According to DFT (LDA), Ni<sub>4</sub>Al<sub>3</sub>Pt in Im-3m has a N(E) within ~0.2 eV of E<sub>F</sub> of 0.507 states/eV per atom.